First-principles data

Q: What does GGA-PBEsol give for PdZn2Au (space group No. 123)?
A: The ΔHf is -0.39 eV per atom.